DFT results

Within r2SCAN meta-GGA, Si(110) covered by ScAl3 is found to have an interfacial energy γ of 0.74 J/m^2.

Si(001) covered by BaSi6, with Er segregation was studied in r2SCAN meta-GGA, where its interfacial energy γ equals 0.00 J/m^2.

Within r2SCAN meta-GGA, c-BN(001) covered by Ti3SiC2 is found to have an interfacial energy γ of 0.59 J/m^2.

Hf3Si2 on Si(111), with segregated B was studied in r2SCAN meta-GGA, where its interfacial energy γ equals 0.90 J/m^2.

Within r2SCAN meta-GGA, Au on Si(110) is found to have an interfacial energy γ of 0.48 J/m^2.

Within r2SCAN meta-GGA, Ni3Ge on c-BN(110) is found to have an interfacial energy γ of 3.72 J/m^2.

Si(001) covered by Sr5Si3, with Se segregation was studied in r2SCAN meta-GGA, where its interfacial energy γ equals -0.48 J/m^2.

Within r2SCAN meta-GGA, Mg on InGaAs2(110) is found to have an interfacial energy γ of -0.80 J/m^2.

Within r2SCAN meta-GGA, NiSb on ZnS(001) is found to have an interfacial energy γ of 1.13 J/m^2.

BeTe(110) covered by Ag3Sb was studied in r2SCAN meta-GGA, where its interfacial energy γ equals 0.64 J/m^2.

Ge(111) covered by TaRu was studied in r2SCAN meta-GGA, where its interfacial energy γ equals 0.17 J/m^2.

6H-SiC(0001) covered by Nb3Ge was studied in r2SCAN meta-GGA, where its interfacial energy γ equals 1.79 J/m^2.

AlN(000-1) covered by RuSb was studied in r2SCAN meta-GGA, where its interfacial energy γ equals 2.25 J/m^2.

Within r2SCAN meta-GGA, ZnSe(001) covered by Rh2Ge is found to have an interfacial energy γ of 1.17 J/m^2.

Within r2SCAN meta-GGA, BAs(001) covered by FeB4 is found to have an interfacial energy γ of 1.82 J/m^2.

Within r2SCAN meta-GGA, InGaAs2(110) covered by Ba is found to have an interfacial energy γ of -2.57 J/m^2.

TaNi3 on diamond(111) was studied in r2SCAN meta-GGA, where its interfacial energy γ equals 3.48 J/m^2.

Within r2SCAN meta-GGA, GaN(0001) covered by TiCr2 is found to have an interfacial energy γ of 0.16 J/m^2.

6H-SiC(000-1) covered by Er was studied in r2SCAN meta-GGA, where its interfacial energy γ equals 0.91 J/m^2.

Within r2SCAN meta-GGA, Si(001) covered by Ca5Ag3 is found to have an interfacial energy γ of -0.36 J/m^2.

Si(110) covered by Zr3Au was studied in r2SCAN meta-GGA, where its interfacial energy γ equals -0.76 J/m^2.

Within r2SCAN meta-GGA, V3Si on InAlAs2(001) is found to have an interfacial energy γ of 1.21 J/m^2.

Within r2SCAN meta-GGA, AlGaN2(0001) covered by VIr3 is found to have an interfacial energy γ of 2.32 J/m^2.

Within r2SCAN meta-GGA, WGe2 on 3C-SiC(110) is found to have an interfacial energy γ of 2.58 J/m^2.